DFT results

Q: What does r2SCAN+rVV10 on r2SCAN geometries give for cleavage fracture on (100) planes in elemental rhodium (Fm-3m, cubic) (cut between atomic planes 1.90 Å apart) (remark: not checked against measurements)?
A: The relaxed work of separation W_sep in the 1×1 surface cell (both surfaces combined) is 6.10 J/m^2, the rigid decohesion energy (sum over both surfaces, no relaxation) is 6.25 J/m^2 and the peak cohesive stress in unrelaxed cleavage, approximated by the stress at r2SCAN's peak-stress opening is 39.0 GPa.

Task: estimate the GGA-PBEsol result for polar orthorhombic (Pca21) HfO2 (stress-free).
Answer: tr(ε^S)/3 (static, relative) 22.3, static dielectric tensor component ε_11 at fixed strain, with 1 along the long axis a 19.9, ε_22^S (static) 24.7 and ε_c at fixed strain (static, polar axis) 22.2

Q: What does HSE06 (relaxed in HSE06) give for O at an interstitial site in amorphous In-Ga-Zn oxide (In:Ga:Zn = 2:1:3 at. ratio) (mean over sites) (remark: a learned potential made the glass; not checked against measurements, and a related check on crystals missed)?
A: The effective Hubbard correlation energy U of the defect is -0.86 eV.

Q: What does transition-state theory on ωB97M-V//PBE0-D3(BJ) give for the gas-phase reaction NiF2 + H2 → NiHF + HF (remark: not checked against measurements; the saddle lies below the separated products; oxidative addition wasn't searched)?
A: The lg(k′/s⁻¹) at 200 °C and 100 Pa coreactant partial pressure, pseudo-first-order is -3.2, the lg(k′/s⁻¹) at 300 °C and 100 Pa coreactant partial pressure, pseudo-first-order is -1.7 and the lg(k′/s⁻¹) at 400 °C and 100 Pa coreactant partial pressure, pseudo-first-order is -0.7.

Q: What does PBE0-D3(BJ)/SMD//B3LYP-D4 with 12 explicit outer waters give for [Al(C2O4)(H2O)4]⁺(aq) = [Al(C2O4)(OH)(H2O)3](aq) + H⁺(aq) (ligand, in any protonation state: oxalate) (remark: the same calculation in ωB97M-V/SMD missed its lab check; the method's mean absolute error on like measurements is 2.2 log units)?
A: The pKa (25 °C) is 6.8.

Q: What does rev-vdW-DF2 with spin-orbit coupling give for a MoS2 monolayer on a polar CuInP2S6 monolayer (2×2 on 1×1 cells, the polar layer strained to fit, the polar layer's dipole towards MoS2, which lies on its side with the Cu) (remark: not checked against measurements)?
A: The valence band maximum relative to the vacuum above (at K in the supercell's folded zone) is -6.095 eV, the VBM weight on layer 1 from the bottom is 0.00 %, the VBM weight on layer 2 from the bottom is 100 %, the energy of the conduction band bottom at the supercell zone center relative to the top-side vacuum is -4.858 eV, the layer 1 contribution to the CBM (layers counted from the bottom) is 94 % and the layer 2 contribution to the CBM (layers counted from the bottom) is 6 %.

Task: estimate the rev-vdW-DF2 result for the CH3CNC adsorbate on Ru(10-15).
Answer: shortest C–Ru bond length between adsorbate and surface 2.01 Å, max. C-N bond length (adsorbate) 1.35 Å, C-C bond length of the adsorbed species 1.50 Å and C–H bond length in the adsorbate 1.10 Å

Q: What does HSE06-D3(BJ) on r2SCAN+rVV10 geometries give for a HfSe2 monolayer on a polar CuInP2Se6 monolayer (√3×√3 on 1×1 cells, rotated by 30°, the polar layer strained to fit, as the polar layer's dipole switches from away from HfSe2 to toward it) (remark: not checked against measurements)?
A: The change in the vacuum-to-vacuum electrostatic potential difference, Δ(φ_above − φ_below) is 0.711 V.

Q: What does GGA-PBEsol give for the asymmetric 81° grain boundary (4 -1 -3)/(2 -1 -15) in D023 Al3Zr (remark: not checked against measurements)?
A: The grain boundary energy per unit area is 1.23 J/m^2.

Q: What does rev-vdW-DF2//r2SCAN+rVV10 give for the reaction [C4H9O3P]H* + MoOCl4 → [C4H9O3P]MoOCl3* + HCl at a full inhibitor layer of butylphosphonic acid (bound by BuPO3H2 → PC4H10O3* + ½ H2; 5.6 per nm²) on bare TiN(100) surface (1.78 nm² cell) (remark: not checked against measurements; from a constrained structure, not a true saddle; its electronic state is in doubt; the adsorbed precursor is ionized, so this holds only at about one per cell)?
A: The activation barrier from the adsorbed state is 6.48 eV.

Task: estimate the HISS result for a Fe(In) center in bixbyite diindium trioxide (Ia-3, cubic) (on the In site with 6 O neighbours at a mean 2.18 Å, net spin 3 μB at charge +2 and 4 μB at charge +1, in a metastable form at charge +1) (remark: a lower electronic state was found; the host also self-traps holes; such values missed their lab check).
Answer: vertical excitation energy from the VBM to the defect level, initial charge state +2 1.63 eV

Q: What does LAK on r2SCAN geometries give for an In atom (bonded to 5 O at 2.04 to 2.33 Å) in InGaZnO4 (amorphous) (defect-free, quenched sample 3) (remark: such values missed their lab check, which had only other elements; a learned potential made the glass; the sign means little, as η is near 1)?
A: The ¹¹⁵In nuclear quadrupole coupling constant (C_Q) is 232 MHz.

Q: What does scalar-relativistic r2SCAN give for an isolated pair of neutral Si and P atoms (lowest electronic state found, the interaction energy over the bare nuclei's repulsion) (remark: not checked against measurements)?
A: The φ(r = 0.125 Å) is 0.441, the φ(r = 0.15 Å) is 0.388, the φ(r = 0.2 Å) is 0.302, the φ(r = 0.25 Å) is 0.237, the φ(r = 0.3 Å) is 0.191 and the φ(r = 0.35 Å) is 0.159.

Task: estimate the transition-state theory on HSE06-D3(BJ)//r2SCAN+rVV10 with a ωB97M-V cluster correction result for the reaction SiH3* + H* → SiH2* + H2(g) (elimination from an adsorbed fragment; the group's H leaves with the other site's H) at two bonded surface atoms (Si-SiH3 and Si-H) on Si(110) surface with all other surface sites capped by H (1.25 nm² cell) (remark: not checked against measurements).
Answer: log10(k/s⁻¹) at 400 °C -9.6, log10(k/s⁻¹) at 600 °C -4.4, log10(k/s⁻¹) at 800 °C -1.2 and log10(k/s⁻¹) at 1000 °C 1.0

Q: What does RPBE give for Co substituting for Al at the Σ3 (111)[1-10] symmetric tilt grain boundary in CsCl-type RhAl (one solute atom per 0.61 nm²) (remark: not checked against measurements; the fracture surfaces are metastable)?
A: The free-surface minus interface segregation energy per solute atom (Rice-Wang, negative = embrittling), with the solute at its as-cleaved surface site is 0.36 eV.

Task: estimate the scalar-relativistic r2SCAN result for an isolated system of one neutral helium atom and one neutral cadmium atom (lowest electronic state found, relative to the separate atoms) (remark: not checked against measurements).
Answer: interaction energy at a separation of 1.3 Å 6.864 eV, interaction energy at a separation of 1.4 Å 4.846 eV, interaction energy at a separation of 1.5 Å 3.490 eV, interaction energy at a separation of 1.6 Å 2.558 eV, interaction energy at a separation of 1.8 Å 1.434 eV and interaction energy at a separation of 2 Å 0.833 eV